First-principles data

Cu2AgIn4 in R-3m was studied in MACE-MPA-0 (machine-learned potential), where its bulk modulus equals 52 GPa.

Within HSE06, LaLiCdAs2 in P3m1 is found to have a volume of 24.0 Å³/atom.